t-phase ZrO2 (space group P42/nmc) with 6.25 cation% Ce, in-plane lattice fixed to the polar phase's (001) plane at -1% biaxial strain, most stable orientation of this phase, one Zr30Ce2O64 special quasirandom structure
functional: r2SCAN+rVV10
remark: not checked against measurements
smallest pseudocubic lattice constant: 5.037 Å
bpc (apc ≤ bpc ≤ cpc): 5.121 Å
largest pseudocubic lattice parameter: 5.236 Å

CoSi2(111) surface reaction SiCl3N(C(CH3)(NCH(CH3)2))(CH(CH3)2) → iPr-amd + SiCl3 (Si termination, all species adsorbed), iPr-amd: N,N'-diisopropylacetamidinate
functional: harmonic transition-state theory on RPBE//rev-vdW-DF2
remark: a lower, chelated state may have been missed; a lower path, on which other bonds change too, may exist; the reactant is unbound in this method, so this means little
decadic logarithm of the forward rate coefficient in s⁻¹ at 200 °C: -20.1
decadic logarithm of the forward rate coefficient in s⁻¹ at 300 °C: -14.6
decadic logarithm of the forward rate coefficient in s⁻¹ at 400 °C: -10.7

molecular H2 at an interstitial site in a-InGaZnO4 with a reduced density of 5.24 g/cm³, n-type limit with EF at the CBM, vs. H2 gas
functional: r2SCAN meta-GGA
remark: a learned potential made the glass; not checked against measurements
standard deviation in the energy of formation of non-dissociated H2 across sites adjoining voids (net charge 0): 0.04 eV

ceria (cerium dioxide), Na_{Ce}
functional: DD-RSH-CAM
maximum stable charge state: 1 e
minimum stable charge q_min: -3 e

reaction Ir(acac)* + O* → Ir(CH3C(O)CC(CH3)O)* + OH* on Ir(211), acac: acetylacetonate
functional: rev-vdW-DF2
remark: this method missed its lab check
activation barrier with respect to the separately adsorbed reactants: 1.65 eV

ordered In0.75Al0.25As in P-43m, no. 215, Co_{In}, ordered phase of the alloy
functional: r2SCAN+rVV10
Bader charge on Co for defect charge state q = -1: 0.57 e

gas-phase dissociation MoMeF → MoMe + F
functional: B2GP-PLYP-D3(BJ)//ωB97X-D3(BJ)
remark: not checked against measurements
0 K bond dissociation energy: 5.17 eV

polar orthorhombic (Pca21) ZrO2, (111) film at -1% biaxial strain, single domain, axis 1 the long one and 3 along the polarization as counted from fluorite
functional: r2SCAN meta-GGA
remark: not checked against measurements
C11: 387 GPa
C22: 395 GPa
C33: 383 GPa
C23: 131 GPa
C13: 116 GPa
C12: 154 GPa